Computed values

1. Ag (Fm3̄m), atomic Cl_ads on the (111) face, surface: unreconstructed (557), step type: A, terrace width: 14.1 Å, step length per Cl: 8.6 Å, site: fcc hollow at step, coordination: 1 Ag (edge) + 2 Ag (terrace): RPBE on rescaled PBEsol geometries (remark: not checked against measurements) relative energy ΔE with respect to the most favorable terrace site -0.02 eV
2. gaseous Zn(Me-amd)2, name: bis(N,N'-dimethylacetamidinato)zinc: ωB97X-D3(BJ) q_Hirshfeld(Zn) 0.51 e, Hirshfeld charge on each N,N'-dimethylacetamidinato ligand -0.26 e
3. gaseous ZnCl(OMe2), name: chloro(dimethyl ether)zinc: ωB97M-V//ωB97X-D3(BJ) (remark: not checked against measurements) electron affinity (adiabatic, anion in loosely held pieces) 1.95 eV
4. borophosphosilicate glass with three B and two P to 14 Si (modelled as Si28B6P4O75), one N2 molecule, at one cell's lowest site, centred 3.13 Å from the nearest atom of the undisturbed glass, closest contact N to O 2.96 Å: r2SCAN on r2SCAN+rVV10 geometries (remark: not checked against measurements; the glass is a bond-switching model) dissolution energy (referenced to the free gas, negative if favorable) -0.06 eV
5. polar orthorhombic (Pca21) HfO2 with Gd on 12.5% of the cation sites, Ge on 6.25% of the cation sites and compensating vacancies on 3.12% of the O sites, stress-free, one quasi-random Hf26Gd4Ge2O62 cell, lowest unconstrained path found for polarization reversal in 32 formula units: HSE06 on r2SCAN+rVV10 geometries (remark: 4f levels left out) calculated VBM–CBM gap (at the transition state) 4.8 eV
6. sinoite (Si₂N₂O), Al_Si, net charge +1, spin quantum number 1, approx. C1 local symmetry: DD-PBE0 on HSE06 geometries summed spin population Σρ(Al) -0.01 electrons, summed spin population Σρ(N) 1.89 electrons, summed spin population Σρ(O) 0.13 electrons, summed spin population Σρ(Si) -0.01 electrons
7. reaction Cu(CH₃C(O)CHC(CH₂)O)* → Cu* + CH₃C(O)CHC(CH₂)O* on Al-terminated θ-CuAl₂(001): RPBE//rev-vdW-DF2 activation energy from the adsorbed reactant 0.16 eV
8. Si(100)-(2×1) slab fully Cl-capped at the dimers, one Cl per dimer atom, etch step Cl2(g) → Cl (near the surface, with no covalent bond to it) + Cl (on a further Si), with none of the surface's bonds parted (the first reaction of Cl2 near the Si-Ge back bond of (*Ge)SiCl3; once the site has reacted with 2 Cl2; Ge in place of two of the site's Si neighbours), cell area 1.18 nm²: RPBE//r2SCAN+rVV10 (remark: r2SCAN+rVV10 missed its lab check on barriers; a higher saddle may lie on the way; another bond may react more easily; includes the strain of a crowded layer) intrinsic activation energy (relative to the adsorbed reactant) 1.87 eV, transition-state energy relative to the separated reactants 2.00 eV, overall barrier height, max(Ej − Ei) for state j after state i 2.00 eV
9. second transition state in the aqueous cleavage of the Si-C bond of SiF3-CH3 (a cluster model of a low-k organosilicate) by F⁻, 4 further explicit waters, etchant at 1 mol/L, associative path; at this point: Si-O forms: ωB97M-V/SMD//B3LYP-D4 Si-C Wiberg bond order (bond to the leaving group) 0.76, central Si atomic charge (IAO) 1.93 e, IAO partial charge of the leaving carbon atom -0.94 e, Wiberg bond order of the Si–O bond being formed 0.11
10. amorphous indium gallium zinc oxide (In:Ga:Zn = 2:1:3 in atomic ratio) with interstitial oxygen: HSE06 (relaxed in HSE06) (remark: a learned potential made the glass; not checked against measurements, and a related check on crystals missed) standard deviation over sites of the effective correlation energy U 0.34 eV
11. gas-phase reaction MoO2I2 → MoO2I + I: a collision-limit estimate on PBE0-D3(BJ) with Lindemann falloff (remark: not checked against measurements) decadic logarithm of the maximum rate coefficient in s⁻¹ at 300 °C in 100 Pa of N₂ -10.5
12. perovskite SrTiO₃/SrHfO₃ (111) superlattice, period of 1 + 3 cation planes, relaxed to zero stress: DFT-LDA (remark: not checked against measurements) total energy relative to the perovskite end members (0.25 SrTiO₃ + 0.75 SrHfO₃) 56.9 meV per formula unit
13. bare NiSi(010), in the setting Pnma, whose b is the shortest axis, surface Si atom (bonded to 4 Ni and Si, and to Cl of the adsorbate; 0.1 Å above the adsorbate-free surface's top heavy atom; one of 2 alike) beside intact adsorbed SnCl4, coverage 0.89 per nm²: r2SCAN+rVV10 (remark: the thin slab distorts; the surface is metastable, as it has a lower form; partly dissociated, with a bond stretched by over 18%; at best metastable, as a reacted form is lower) minimum bond distance r_min(Si–Ni) 2.25 Å, longest Si–Ni bond 2.41 Å, bonded Si–Si distance 2.51 Å, d(Si–Cl_ads) 2.20 Å
14. the reaction CH3CH(CH3)CH3* → CH3CH(CH2)CH3* + H* on Al/Ir-terminated IrAl(110): rev-vdW-DF2 r(C···H) of the scissile bond in the transition structure 1.53 Å, ν‡ (magnitude of the imaginary frequency, fixed slab) 764 cm⁻¹, Bader charge on the adsorbate in the transition state (net) -0.05 e, ZPE(TS) − ZPE(reactant state) -0.08 eV
15. hydroxylated monoclinic HfO₂(1̄11) surface (2.3 terminal OH/nm², 2.3 bridging OH/nm²), C atom (bonded to O and Mo, and to O of the surface) of intact adsorbed Mo(CO)6, coverage = 0.76/nm2: PBEsol ΔSCF on r2SCAN+rVV10 geometries (remark: not checked against measurements; a bond of the surface opens; less sure, as electrons probably drifted into a level that the hole pulls down) core-level C 1s binding-energy shift (relative to C bonded to O and Mo in gaseous hexacarbonylmolybdenum) -1.24 eV
16. gaseous AsOF3, name: trifluorooxoarsenic: ωB97M-V without VV10//ωB97X-D3(BJ) (remark: not checked against measurements) isotropic static electronic polarizability 4.82 Å^3
17. single Ca atom on freestanding 1H-MoS₂ monolayer with two adjacent S column vacancies (four S atoms missing), adsorption configuration, supercell of 77 atoms excluding the adatom: r2SCAN+rVV10 highest occupied eigenvalue aligned to the electrostatic vacuum potential on the atom's side -4.92 eV, lowest unoccupied level relative to vacuum on the atom side -4.25 eV
18. hexafluoroacetylacetone (enol) adsorbed on amorphous InGaZnO4 with 6.9 OH per nm², adsorbed without dissociation, 0.86/nm²: r2SCAN+rVV10 (remark: one small patch, and a learned potential made the glass; the surface is metastable, as it has a lower form; at best metastable, as a reacted form is lower in r2SCAN+rVV10; a bond of the surface opens) d_min(O_ads-Ga_surf) 1.90 Å, d_min(C_ads-O_surf) 1.42 Å, O-H(surf)···F hydrogen bond length (shortest, H···F) 1.99 Å
19. non-crystalline In–Ga–Zn oxide with [In]:[Ga]:[Zn] = 2:2:1, Ga atom (bonded to 4 O at 1.80 to 1.90 Å), defect-free, melt-quenched sample 3: HSE06 on r2SCAN geometries (remark: such values missed their lab check; a learned potential made the glass) ⁷¹Ga C_Q -22.2 MHz
20. the aqueous cleavage of the Ge-O bond of GeCl2(OH)-OGeH3 (a cluster model of GeO2) by OH⁻, 3 further explicit waters, etchant at 1 mol/L, associative path: PBE0-D3(BJ)/SMD//B3LYP-D4 (remark: this method missed its lab check) Int3 adduct free energy vs. free reactants (25 °C) -18.7 kJ/mol, free energy of the Ge–O bond-breaking transition state TS4 relative to the isolated reactants at 25 °C -13.9 kJ/mol, G(product complex) − G(separated reactants) at 25 °C -56.6 kJ/mol
21. a-SiO₂ (4.1 OH/nm²), band of the antisymmetric Si-H stretch of SiH3 bonded to O (one mode per cell) at the reacting site before the step O-H* + O-SiH3* → (O)2SiH2* + H2 (earlier: SiH3(NiPr2) binds at O-H and loses NiPr2 as HNiPr2), simulation cell of 1.5 nm²: r2SCAN+rVV10 (remark: not checked against measurements; one small patch, and a learned potential made the glass) infrared intensity per cell for polarization perpendicular to the surface 38 km/mol
22. amorphous In-Ga-Zn oxide (In:Ga:Zn = 1:3:2), O atom (bonded to 1 Ga and 3 Zn; 3.17 Å from the defect) at interstitial H (charge -1; as a hydroxyl; nearest metals Ga at 2.3 Å, Zn at 2.5 Å, Ga at 2.8 Å, Zn at 2.8 Å and Ga at 2.9 Å): HSE06 on r2SCAN geometries (remark: such values missed their lab check; a learned potential made the glass; metals trap two of the electrons, and in HSE06 such forms are almost never as stable as charge +1) ¹⁷O quadrupolar coupling constant C_Q 2.36 MHz
23. gallium zinc oxide (amorphous, 5 Ga per 1 Zn), Ga atom (neighbours O at 1.81, 1.84, 1.86 and 1.94 Å; nearest metal Ga at 3.06 Å; 3.1 Å from the defect) at an O vacancy (charge +1; the missing O was bonded to 2 Ga and 2 Zn; nearest metals Ga at 2.0 Å, Ga at 2.1 Å, Zn at 2.5 Å, Zn at 2.7 Å and Ga at 3.1 Å): r2SCAN meta-GGA (remark: a learned potential made the glass; this form is never the stable one in HSE06) l = 0 component of the spin population in the atom's PAW augmentation sphere 0.007 electrons, np↑ − np↓ within the atomic PAW sphere 0.003 electrons, net spin of d character in the atom's projector augmented-wave sphere 0.001 electrons
24. CoH(PF₃)₄(ads) on (Co,Si)-terminated CoSi(100) (Si precoverage = 12.8 atoms/nm²), A = 1.56 nm²: rev-vdW-DF2 (remark: this method missed its lab check on clean surfaces) chemisorption or physisorption energy (negative if bound) -0.69 eV, adsorption energy relative to that on the clean surface (positive = destabilized) 0.03 eV